Calculated properties

* intermetallic TaRh3 (space group P6_3/mmc), in the unit cell of TaCo3: HSE06 DOS within ~0.2 eV of EF 0.366 states/eV per atom
* Ta2TiMoSi4 (space group Pmm2), +1% uniaxial strain along [010], other dimensions held: HSE06 DOS within ~0.2 eV of EF 0.299 states/eV per atom, strain-induced change in total energy 1.784 meV per atom, axial stress under uniaxial loading (tensile positive) 3.665 GPa
* ZrNbInC (zirconium niobium indium carbide) (space group P-3m1): r²SCAN DOS within ~0.2 eV of EF 0.309 states/eV per atom, Hill-averaged shear modulus GH 97.70 GPa, aggregate Young's modulus Y (VRH) 239.5 GPa, elastic modulus C11 283.3 GPa, elastic modulus C12 75.22 GPa, elastic modulus C13 83.68 GPa
* InBiS2 (indium bismuth sulfide) (space group C2/c): mBEEF DOS within ~0.2 eV of EF 0.151 states/eV per atom
* TaS2 (tantalum sulfide) (space group R-3m), shear strain of +2.25% between the [11-20] and [0001] directions: LDA DOS within ~0.2 eV of EF 0.534 states/eV per atom, mean Fermi velocity ⟨vF⟩ 4.990 10⁵ m/s
* HfWSe4 (hafnium tungsten selenide) (space group P2/m), +2.25% biaxial strain in (001), no Poisson relaxation: r2SCAN+rVV10 DOS within ~0.2 eV of EF 0.576 states/eV per atom, strain-induced change in total energy 10.81 meV per atom, mean in-plane stress σ∥ (positive = tensile) 3.227 GPa
* PdCo2B (palladium cobalt boride) (space group Cmcm): GAM DOS within ~0.2 eV of EF 0.858 states/eV per atom, spin polarization near the Fermi level -57.73 %, maximum site-projected spin moment 1.510 Bohr magnetons
* CoPd2 (space group C2/m), no spin: HSE06 DOS within ~0.2 eV of EF 0.811 states/eV per atom
* intermetallic PtCo2Pd (space group P3m1), in the unit cell of FeCo2Pd: HSEsol DOS within ~0.2 eV of EF 0.535 states/eV per atom, spin polarization near the Fermi level -56.66 %, maximum site-projected spin moment 2.174 Bohr magnetons
* intermetallic Nb7Ru (space group Im-3m), ε = +4.5% along [001], all other strain components zero: r2SCAN+SOC DOS within ~0.2 eV of EF 1.109 states/eV per atom, strain-induced change in total energy 29.64 meV per atom, axial stress under uniaxial loading (tensile positive) 11.75 GPa
* intermetallic IrAl3 (space group P6_3/mmc): r²SCAN DOS within ~0.2 eV of EF 0.207 states/eV per atom
* PtTe2 (platinum telluride) (space group P6_3mc): SCAN DOS within ~0.2 eV of EF 0.322 states/eV per atom
* Hf3Pd (space group Pm-3n): SOGGA DOS within ~0.2 eV of EF 1.143 states/eV per atom
* intermetallic AlMo5 (space group Cmmm): PBEsol DOS within ~0.2 eV of EF 0.800 states/eV per atom
* YTiVIr2 (space group I-4m2), on the lattice of YTiNbIr2: r²SCAN DOS within ~0.2 eV of EF 0.721 states/eV per atom
* intermetallic TaRu2In (space group Fm-3m), shear strain of +4.5% between the [110] and [001] directions: HSE06 (remark: doubtful: the average over energy may be far from the value at the Fermi level itself, and can even change the other way) DOS within ~0.2 eV of EF 0.024 states/eV per atom
* intermetallic Nb4Ir3Rh (space group Pmmm): SCAN+rVV10 DOS within ~0.2 eV of EF 0.792 states/eV per atom
* Co4PtAl5 (space group P4/mmm), -0.8% biaxial strain in the (001) plane: r²SCAN DOS within ~0.2 eV of EF 0.277 states/eV per atom, strain-induced change in total energy 1.532 meV per atom, mean in-plane stress σ∥ (positive = tensile) -2.618 GPa
* intermetallic NaMg5 (space group P6/mmm): BLYP DOS within ~0.2 eV of EF 0.416 states/eV per atom, Hill-averaged shear modulus GH 15.65 GPa, aggregate Young's modulus Y (VRH) 38.58 GPa, elastic modulus C11 41.29 GPa, elastic modulus C12 12.68 GPa, elastic modulus C13 13.40 GPa
* I (space group I4/mmm), under 2 GPa: GW (G₀W₀@PBEsol) DOS within ~0.2 eV of EF 0.450 states/eV per atom, mean Fermi velocity ⟨vF⟩ 13.59 10⁵ m/s
* YPtP (yttrium platinum phosphide) (space group P-6m2): WC DOS within ~0.2 eV of EF 0.391 states/eV per atom, mean Fermi velocity ⟨vF⟩ 5.363 10⁵ m/s
* CeScNi2Bi2 (space group P-4m2): PBEsol+SOC DOS within ~0.2 eV of EF 1.330 states/eV per atom, maximum site-projected spin moment 0.654 Bohr magnetons, maximum absolute m_orb over all atomic sites 0.635 Bohr magnetons
* Sc2GeAt2 (space group R-3m), -3% biaxial strain in the (0001) plane: rev-vdW-DF2 DOS within ~0.2 eV of EF 0.232 states/eV per atom, strain-induced change in total energy 16.13 meV per atom, mean in-plane stress σ∥ (positive = tensile) -2.901 GPa
* Ca2RhZnO6 (calcium rhodium zinc oxide) (space group C2/m), under 10 GPa: PBEsol+SOC DOS within ~0.2 eV of EF 0.454 states/eV per atom, maximum site-projected spin moment 1.111 Bohr magnetons, maximum absolute m_orb over all atomic sites 0.007 Bohr magnetons
* intermetallic TaIn2 (space group P6_222), in the unit cell of TaSn2: PBEsol DOS within ~0.2 eV of EF 0.729 states/eV per atom
* intermetallic TiFe3Al2 (space group P4/mmm), -1.2% (001) biaxial strain: MN15-L (remark: doubtful) DOS within ~0.2 eV of EF 1.030 states/eV per atom, spin polarization near the Fermi level -69.25 %, maximum site-projected spin moment 2.496 Bohr magnetons
* MnIn2AlO6 (space group R3): LDA DOS within ~0.2 eV of EF 0.392 states/eV per atom, spin polarization near the Fermi level 99.98 %, maximum site-projected spin moment 3.552 Bohr magnetons
* CsCl-type FeSi, +1% (111) biaxial strain: HSE06 (remark: doubtful: the k-mesh, or the interpolation on it, may be too coarse) DOS within ~0.2 eV of EF 0.048 states/eV per atom
* Hf6Al2O (hafnium aluminum oxide) (space group P-3m1): WC DOS within ~0.2 eV of EF 0.937 states/eV per atom
* Rb2HgF6 (space group Fm-3m), on the lattice of Cs2HgF6: r²SCAN DOS within ~0.2 eV of EF 1.104 states/eV per atom
* intermetallic PdIn6 (space group P4/mmm): PBEsol DOS within ~0.2 eV of EF 0.502 states/eV per atom
* Hf4AuC2As (space group P-6m2): PBEsol DOS within ~0.2 eV of EF 0.471 states/eV per atom